Calculated properties

HSE06 hybrid DFT gives interstitial O near the Al2SiO5/GaN(0001) interface (1.3 Å into the GaN from interface 2, the N face, (000-1), of GaN against Al2SiO5, bonded to 4 Ga at charge +2, bonded to 3 Ga at charge -2) (remark: one site in one model; includes a wider rearrangement of the stack; this method missed its lab check; includes rebonding) a mass-weighted distortion ΔQ (0/-2) of 8.8 amu^½ Å.
r²SCAN+rVV10 predicts that Cu_6/Ge(100)-p(2×2), clean, asymmetric dimers (lowest form found, unreacted with the surface) (remark: this method missed its lab check; rests on an intact structure that is metastable against reacting with the surface) has an energy per atom above the bulk-metal reference of 0.71 eV and an E_bind per atom, free-atom reference (positive = stable) of 3.42 eV.
LAK with a full core hole on r²SCAN geometries gives an O atom (neighbours Ga at 1.81 Å (which has 4 O), Zn at 1.90 Å (4 O), Zn at 1.90 Å (4 O); 3.13 Å from the defect) at an O vacancy (charge +2; the missing O was bonded to 2 Ga and 2 Zn; nearest metals Ga at 2.1 Å, Zn at 2.2 Å, Ga at 2.4 Å, Ga at 3.5 Å and Zn at 3.5 Å) in amorphous gallium-zinc oxide (2:1 Ga:Zn) (remark: such values missed their lab check; a learned potential made the glass; includes a lasting rearrangement of the glass) an O K-edge absorption onset shift relative to the same atom without the defect of -0.61 eV and a defect-induced shift of the same atom's O K-edge absorption centroid of 0.17 eV.
r²SCAN+rVV10 predicts that the band of the Si-H stretch of SiH bonded to three Si (the higher in wavenumber of 2 such; one mode per cell) at the reacting site after the step H2O(g) → OH* + H* (at two bonded surface atoms (bare Si and bare Si)) on otherwise H-terminated Si(110) (1.3 nm² cell) (remark: the product may have lower forms) has a bond length averaged over the stretching bonds of 1.496 Å and a Cartesian interatomic force constant along the bond of 15.8 eV/Å².
PBEsol on HSE06 geometries gives the Mg_Si–O_C center in 4H-SiC (4H polytype, charge +1, spin 1/2, on the hexagonal site of C and the quasi-cubic site of Si, about C1 symmetry, nucleus: C with 4 Si at 1.88 to 1.90 Å, 2.89 Å from the atom with the most spin, the lower in isotropic coupling's size of 2 such) an isotropic ¹³C hyperfine coupling constant of 8.32 MHz, an anisotropic ¹³C HFC A_aniso (A∥ = A_iso + 2A_aniso) of 5.86 MHz and an atomic spin population (Voronoi partitioning) of 0.055 electrons.
PBEsol on HSE06 geometries predicts that Ge on Ga's site next to Ti on Ga's site in beta-Ga2O3 in C2/m (charge +1, spin 1/2, on the Ga site with 4 O at a mean 1.84 Å and the Ga site with 6 O at a mean 2.00 Å, about C1 symmetry, nucleus: Ge with 4 O at 1.75 to 1.77 Å, part of the defect, 3.34 Å from the atom with the most spin) has a germanium-73 quadrupole coupling constant (QCC) of 18.6 MHz and an atomic spin population (Voronoi partitioning) of 0.003 electrons.
LC-ωPBE-D3(BJ)/SMD//B3LYP-D4 gives aqueous H2O2/F⁻ oxidation of the Si-Ge bond in a SiH(GeH3)2-GeH3 cluster representing SiGe (3 further explicit waters, etchant at 1 mol/L, its parts already together, multistep oxidation) (remark: this method missed its lab check; ωB97M-V's barriers for Ge and SiGe are far above those from measured etch rates) a Gibbs energy of activation at 25 °C taken as the largest increase from the reactants or any preceding minimum of 137.5 kJ/mol and a log10(k_Eyring/s⁻¹) per bond at 25 °C with 1 mol/L pre-associated etchant of -11.3.
r²SCAN+rVV10 gives the reaction O-InMe2* + tBuOH → O-InMe(OtBu)* + CH4 (co-reactant's ligand exchange; following O-H* + InMe3 → O-InMe2* + CH4; the grafted In is bonded to one O and one OH of the surface) on hydroxylated α-cristobalite SiO2(101) (single silanols, 4.9 OH/nm²) (1.63 nm² cell) a ZPE correction to the activation energy relative to the adsorbed state of -0.13 eV, a zero-point correction to ETS − E(separated reactants) of -0.12 eV, a zero-point correction to the adsorption energy of the unreacted molecule of 0.01 eV and a ΔZPVE from isolated reactants to isolated products of -0.07 eV.
PBEsol on HSE06 geometries predicts that the Mg_Al–Zn_Al center in AlN (charge +1, spin 3/2, about C1 symmetry, nucleus: N with 3 Al at 1.88 to 1.92 Å and 1 Zn at 2.02 Å, 6.11 Å from the atom with the most spin) (remark: the ground state is unsure) has a ¹⁴N Fermi contact hyperfine constant of 2.69 MHz, a nitrogen-14 anisotropic hyperfine parameter (A∥ − a)/2 of 4.37 MHz, a ¹⁴N NQCC of 2.76 MHz and an atomic spin population (Voronoi partitioning) of 0.307 electrons.
r²SCAN+rVV10 on r²SCAN geometries gives a single La impurity atom in a borosilicate glass of composition four B to 15 Si (charge +2, Fermi level at mid-gap, mean over cells' lowest sites) (remark: not checked against measurements; the glass is a bond-switching model) a solution energy relative to bulk La of -0.61 eV and a formation energy with μ_La set to the energy of an isolated La atom of -4.82 eV.
r²SCAN on HSE06 geometries predicts that W_In in InGaZnO4 in P2/m (Ga and Zn ordered in rows, charge +2, spin 1/2, on the In site with 6 O at a mean 2.19 Å, about Ci symmetry, nucleus: W with 6 O at 1.92 to 2.04 Å, part of the defect and with the most spin) (remark: transition-metal guests' couplings missed their lab check; sensitive to the k-mesh; the orbital term is left out, and may be large; the isotropic part lacks core polarization; in a test radical the isotropic part was over 25% off the all-electron value) has an axial hyperfine parameter b for ¹⁸³W (with A∥ = a + 2b) of -27.3 MHz.
DD-r²SCAN + one-dimensional multiphonon theory with HSE06 coupling predicts that Hg_Al in alpha-Al2O3 (net spin 2 μB at charge +1 and 1 μB at charge 0) (remark: such values missed their lab check badly, and real capture can be far faster) has a direct multiphonon hole capture cross-section at 300 K, charge state 0 of 2.9e-20 cm².